Simulation summary

Crystal	Symmetry	System	Method	Remark	Result	lab value
ZrSiGe2O8	Immm	at 5 GPa	HSE06 hybrid DFT	-	computed smallest direct gap 4.553 eV	-
La2NbAsO8	I-4m2	+2% biaxial strain in the (100) plane	r2SCAN meta-GGA	without LO-TO splitting	highest zone-center phonon frequency 866 cm-1	-
Cu2CoCrO4	C2/m	+1.2% biaxial strain in the (001) plane	r2SCAN meta-GGA	doubtful: the run may have ended in a false, metastable or unconverged electronic or spin state	volume 10.5 Å³/atom	-
Fe2Pt3Co	C2/m	-	DFT (PBEsol)	-	longitudinal speed of sound in a polycrystal 4.941 km/s; transverse speed of sound in a polycrystal 2.667 km/s; elastic Debye temperature 374.0 K	-
ordered Sn0.5Si0.5P	I-42d	-	DFT (PBEsol)	-	formation energy 0.01 eV/atom	-
BaSrIrGa	R3m	-	DFT (PBEsol)	-	bulk modulus 24 GPa	-
Ge4Sn2S4TeSe	Cm	-	r2SCAN meta-GGA	doubtful: it relaxed to a cell whose proportions differ from the given one's by over 8%	longitudinal speed of sound in a polycrystal 3.202 km/s; transverse speed of sound in a polycrystal 1.859 km/s; elastic Debye temperature 211.4 K	-
ordered ZnSn0.5Si0.5N2	I-4	-	r²SCAN+D3(BJ)	-	volume 11.6 Å³/atom	-
InAl2P2Bi	Cm	on the lattice of InAl2P2Sb	DFT (PBEsol)	-	computed smallest direct gap 0.582 eV	-
HfSn2S5Se	Cm	-	optB86b-vdW	doubtful	hole mass (harmonic mean over directions) 0.371 m_e	-
RuCoNiAl3	P4mm	-2% biaxial strain in the (110) plane	rMS-RPBEl	-	density of states within about 0.2 eV of the Fermi level 0.344 states/eV per atom; energy relative to the unstrained cell 13.74 meV/atom; mean in-plane stress, positive in tension -9.221 GPa	-
Cs3ClBr2	Immm	-	HSE12	-	volume 47.4 Å³/atom	-
Na2SnSTe2	P3m1	on the lattice of Ag2SnSTe2	HSE06 hybrid DFT	-	lowest optical phonon at the zone centre (negative if imaginary) 58.67 cm⁻¹	-
TaP	I41md	-1.2% uniaxial strain along [001]	r2SCAN meta-GGA	-	lattice constant a 3.332 Å; lattice constant c 11.27 Å; density 11.25 g/cm³; mean distance to the nearest neighbour 2.516 Å; shortest distance from P to its first shell of neighbours 2.516 Å; longest distance from P to its first shell of neighbours 2.534 Å	unstrained TaP (I41md): density 11.143 g/cm³ (X-ray); unstrained TaP (NbAs type, I41md): a = 3.319, c = 11.341 Å
CoV	Pm-3m	-	DFT-LDA	-	computed band gap 0.00 eV	-
CaMoSe4	I41/a	-	GW (G₀W₀@HSE06)	-	computed smallest direct gap 1.150 eV	-
Li2AcAlSe3S	Cm	-	MACE-MPA-0 (machine-learned potential)	-	volume 23.5 Å³/atom	-
GaB2N2P	I-4m2	+1.2% biaxial strain in the (001) plane	DFT (PBEsol)	doubtful	lattice thermal conductivity along the c axis at 300 K 19.61 W/(m K)	-
KScSe2	P-3m1	-	DD-r²SCANH	-	computed band gap 2.88 eV	-
Z-phase TaCrN	P4/nmm	+0.5% biaxial strain in the (100) plane	HISS	-	lowest optical phonon at the zone centre (negative if imaginary) 117.4 cm⁻¹	-
ordered Ga0.5Al0.5P	P-4m2	-0.5% biaxial strain in the (001) plane	PET-OMAD-S (machine-learned potential)	-	energy relative to the unstrained cell 0.376 meV/atom; mean in-plane stress, positive in tension -0.597 GPa	-
ordered Cs0.5Rb1.5Te0.5Se0.5	I212121	-	r2SCAN meta-GGA	-	mean electron effective mass 0.33 m_e	-
TiNi4Ga	Cmmm	-	r2SCAN meta-GGA	-	volume 12.4 Å³/atom	-
Sc2ZnAl	Cmmm	-	SOGGA	-	volume 18.3 Å³/atom	-
wurtzite CdTe	-	-	DFT (PBEsol)	-	highest zone-centre vibration of the computed cell 153.4 cm⁻¹	-
MnOsAl	P4/nmm	+1% uniaxial strain along [100]	optB88-vdW	-	density of states within about 0.2 eV of the Fermi level 0.895 states/eV per atom	-
TiWGe	I4mm	-	DFT (PBEsol)	-	formation energy -0.26 eV/atom	-
CsAuO2	C2/m	-	r2SCAN meta-GGA	-	formation energy -0.81 eV/atom	-
Ga2TeS	P63mc	at 4 GPa	vdW-DF3-opt1	-	volume 23.3 Å³/atom	-
Cd2HgTe3	P3m1	-	DFT (PBEsol)	without LO-TO splitting	highest zone-center phonon frequency 149 cm-1	-
KInGe2O6	C2/c	-	r2SCAN meta-GGA	-	static dielectric constant 7.9	-
tetragonal BaTiO3	P4mm	-0.8% biaxial strain in the (110) plane	DFT-LDA	-	mean electronic relative permittivity 6.145; long-wavelength refractive index (mean over directions) 2.479	unstrained BaTiO3 (P4mm): electronic permittivity 5.4, refractive index 2.4 (average index)